DFT results

When Cl at the C position (ClC) in 3C-SiC in F-43m, no. 216 (3C polytype, charge +2, spin 1/2, about Td symmetry, nucleus: C with 4 Si at 1.88 to 1.89 Å, 5.25 Å from the atom with the most spin, mean of 4 alike) is calculated with DD-PBE0 on HSE06 geometries (remark: the cell is far too small for this state), the carbon-13 contact hyperfine coupling is 11.4 MHz, the anisotropic ¹³C HFC A_aniso (A∥ = A_iso + 2A_aniso) is 0.02 MHz and the N↑ − N↓ in the atom's Voronoi cell is 0.002 electrons.